Simulation summary

rev-vdW-DF2 gives HfSi3C4 (R3m) (remark: doubtful: it includes the strain energy of another functional's geometry) an E_form of -0.14 eV per atom. DFT-LDA gives TaPt (Cmcm) (remark: doubtful: it includes the strain energy of another functional's geometry) an E_form of -0.56 eV per atom. optB86b-vdW predicts that Sc3WRu4 (P4/mmm) has an E_form of -0.44 eV per atom. RPA@r2SCAN gives Al2BN2P (Imm2) an E_form of -0.96 eV per atom.